## TaSi2 [P6222], Cr migration by the vacancy mechanism, on Ta's site, paired with a vacancy of Ta
DFT (r2SCAN) results
Bader charge of Cr (in the lowest state): 0.52 e
magnetic moment of Cr (in the lowest state): 0 μB
relaxation volume (in the lowest state): -12.2 Å³
shortest Cr-Si distance (in the lowest state): 2.50 Å
shortest Cr-Ta distance (in the lowest state): 3.21 Å

## RuSi [Pm-3m], substitutional Cr impurity at the Ru site (CrRu)
DFT (r2SCAN) results
Bader charge of Cr: 0.30 e
magnetic moment of Cr: 0 μB
relaxation volume: -3.2 Å³
shortest Cr-Si distance: 2.45 Å
shortest Cr-Ru distance: 2.95 Å

## Mo2N [I41/amd], Cr diffusing interstitially
DFT (r2SCAN) results
Bader charge of Cr (at the transition state): 0.16 e
magnetic moment of Cr (at the transition state): 0 μB
relaxation volume (at the transition state): 15.1 Å³
shortest Cr-N distance (at the transition state): 2.13 Å
shortest Cr-Mo distance (at the transition state): 2.20 Å